Calculated properties

Q: What does LDA give for NbRh3 [Pm-3m]?
A: The density of electronic states g(E) within roughly 0.4 eV on either side of the Fermi level is 0.594 states/eV per atom.

Q: What does LDA give for a neutral Cu-on-Ag antisite (site 1 of 4) in Ag7Cu [P-1] (24-atom cell) (remark: doubtful: the k-mesh, or the interpolation on it, may be too coarse)?
A: The density of electronic states g(E) within roughly 0.4 eV on either side of the Fermi level is 0.252 states/eV per atom.

Task: estimate the GAM result for indium-site gallium (Ga_In) in MgZr2In [P4/mmm, tetragonal] (site fraction 1/8).
Answer: density of electronic states g(E) within roughly 0.4 eV on either side of the Fermi level 0.886 states/eV per atom

Q: What does WC give for Hf2TaMoGe2 [Pmc21, orthorhombic]?
A: The density of electronic states g(E) within roughly 0.4 eV on either side of the Fermi level is 0.295 states/eV per atom.

Q: What does HSE06 give for LaZn4 [Cmcm, orthorhombic]?
A: The density of electronic states g(E) within roughly 0.4 eV on either side of the Fermi level is 0.461 states/eV per atom.

Task: estimate the TPSS result for Ag3AsO4 [P-43n, cubic].
Answer: density of electronic states g(E) within roughly 0.4 eV on either side of the Fermi level 0.306 states/eV per atom

Q: What does HSE06 give for Zr substituting for Nb (site 4 of 4) in Nb15Rh [Pm-3m] (1 in 30)?
A: The density of electronic states g(E) within roughly 0.4 eV on either side of the Fermi level is 0.984 states/eV per atom.

Task: estimate the PBEsol result for the (001) surface of Sm2S3 [Pnma] (7.5 Å film).
Answer: density of electronic states g(E) within roughly 0.4 eV on either side of the Fermi level 2.928 states/eV per atom, spin polarization P close to the Fermi level 99.67 % and maximum local spin moment 5.194 μB

Task: estimate the r²SCAN+rVV10 result for Rh4Cu3Ag2 [Imm2, orthorhombic].
Answer: density of electronic states g(E) within roughly 0.4 eV on either side of the Fermi level 1.101 states/eV per atom

Task: estimate the PBEsol+D3(BJ) result for Ca4AuZn [P4/mmm, tetragonal].
Answer: density of electronic states g(E) within roughly 0.4 eV on either side of the Fermi level 0.811 states/eV per atom

Q: What does SG4 give for a neutral missing tellurium atom (v_Te) in Y10In3Te3 [P-62m, hexagonal] (32-atom supercell)?
A: The density of electronic states g(E) within roughly 0.4 eV on either side of the Fermi level is 0.924 states/eV per atom.

Q: What does HSE12s give for a neutral boron interstitial defect (B_i) in SrAu4Sb [F-43m, cubic] (24-atom supercell)?
A: The density of electronic states g(E) within roughly 0.4 eV on either side of the Fermi level is 0.247 states/eV per atom.

Q: What does HSE06 give for YNi3Cu2 [P6/mmm, hexagonal]?
A: The density of electronic states g(E) within roughly 0.4 eV on either side of the Fermi level is 0.407 states/eV per atom.

Q: What does r2SCAN give for VMo4Sn [Cmmm, orthorhombic]?
A: The density of electronic states g(E) within roughly 0.4 eV on either side of the Fermi level is 0.862 states/eV per atom and the formation energy referenced to the Cmmm phases of Mo5Sn and V5Sn is -30.70 meV/atom.

Task: estimate the PBEsol result for NbMoAs4 [P2/m, monoclinic].
Answer: density of electronic states g(E) within roughly 0.4 eV on either side of the Fermi level 0.360 states/eV per atom

Q: What does optB88-vdW give for YHfGe [P4/nmm, tetragonal]?
A: The density of electronic states g(E) within roughly 0.4 eV on either side of the Fermi level is 0.775 states/eV per atom.

Q: What does mBEEF give for Ti2Ir2SiGe [P-6m2, hexagonal]?
A: The density of electronic states g(E) within roughly 0.4 eV on either side of the Fermi level is 0.618 states/eV per atom.

Q: What does PBEsol give for Ga2Al2N3As [P1]?
A: The density of electronic states g(E) within roughly 0.4 eV on either side of the Fermi level is 0.062 states/eV per atom.

Q: What does OFR2 give for neutral antisite silicon on the nitrogen sublattice (Si_N) (site 1 of 2) in Hf4SiN3 [P63/mmc, hexagonal] (64-atom supercell)?
A: The density of electronic states g(E) within roughly 0.4 eV on either side of the Fermi level is 0.336 states/eV per atom.

Q: What does HSE06 give for Nb substituting for Hf in Hf2Si [I4/mcm] (6.25% Nb)?
A: The density of electronic states g(E) within roughly 0.4 eV on either side of the Fermi level is 0.297 states/eV per atom.

Task: estimate the PBEsol result for MgIrP [Pnma, orthorhombic].
Answer: density of electronic states g(E) within roughly 0.4 eV on either side of the Fermi level 0.330 states/eV per atom, G_VRH 61.31 GPa, Young's modulus (Voigt–Reuss–Hill average) 162.8 GPa, Hill-averaged Poisson ratio 0.328, longitudinal acoustic velocity (polycrystalline average) 5.073 km s⁻¹ and polycrystalline transverse sound velocity 2.566 km s⁻¹

Q: What does HSE06 give for neutral interstitial gallium (Ga_i) in Ba6GaSb2 [P31m, trigonal] (27-atom supercell)?
A: The density of electronic states g(E) within roughly 0.4 eV on either side of the Fermi level is 0.530 states/eV per atom.

Task: estimate the mBEEF result for a neutral carbon interstitial defect (C_i) in Pt6AuIn [P4/mmm, tetragonal] (32-atom supercell).
Answer: density of electronic states g(E) within roughly 0.4 eV on either side of the Fermi level 0.785 states/eV per atom

Q: What does PBEsol give for a neutral Ni vacancy (next to 12 Ni) in CoNi3 [P-6m2] (36-atom cell)?
A: The density of electronic states g(E) within roughly 0.4 eV on either side of the Fermi level is 1.317 states/eV per atom, the spin polarization P close to the Fermi level is -70.10 %, the total magnetization of the cell is 32.45 μB and the maximum local spin moment is 1.741 μB.

Task: estimate the HSE06 result for neutral antisite copper on the germanium sublattice (Cu_Ge) (site 2 of 3) in Ca2Cu3ZnGe4 [P-4m2, tetragonal] (30-atom supercell).
Answer: density of electronic states g(E) within roughly 0.4 eV on either side of the Fermi level 0.270 states/eV per atom

Q: What does MS-PBEl give for Hf2Pt2Se3Te5 [Cm, monoclinic]?
A: The density of electronic states g(E) within roughly 0.4 eV on either side of the Fermi level is 0.203 states/eV per atom.

Task: estimate the r2SCAN result for cobalt-site rhodium (Rh_Co) (11-fold site) in Co3Zn2Ge2 [R-3m, rhombohedral] (site fraction 1/12).
Answer: density of electronic states g(E) within roughly 0.4 eV on either side of the Fermi level 0.621 states/eV per atom

Task: estimate the r2SCAN result for neutral interstitial zinc (Zn_i) in LaScZn2 [P4/mmm, tetragonal] (32-atom supercell).
Answer: density of electronic states g(E) within roughly 0.4 eV on either side of the Fermi level 0.749 states/eV per atom

Task: estimate the PBEsol result for a neutral missing francium atom (v_Fr) in Fr2MoCl6 [Fm-3m, cubic] (36-atom supercell).
Answer: density of electronic states g(E) within roughly 0.4 eV on either side of the Fermi level 0.460 states/eV per atom, spin polarization P close to the Fermi level 98.72 %, total magnetization of the cell 7 μB and maximum local spin moment 1.230 μB

Q: What does HSE06 give for Hg substituting for Al in BaLaAl2Ge2 [P-3m1] (1 in 8)?
A: The density of electronic states g(E) within roughly 0.4 eV on either side of the Fermi level is 0.369 states/eV per atom.

Experimentally, MnAl (τ, P4/mmm) has an ordered moment of 1.94 μB (for Mn).
Task: estimate the PBEsol result for MnAl [Pm-3m, cubic].
Answer: density of electronic states g(E) within roughly 0.4 eV on either side of the Fermi level 0.981 states/eV per atom, spin polarization P close to the Fermi level -76.19 % and maximum local spin moment 1.830 μB

Q: What does PBEsol give for magnesium-site cadmium (Cd_Mg) (next to 4 Ir, 4 Mg and 3 Si) in Mg3Ir2ZnSi2 [P3m1, trigonal] (site fraction 1/12)?
A: The density of electronic states g(E) within roughly 0.4 eV on either side of the Fermi level is 0.239 states/eV per atom.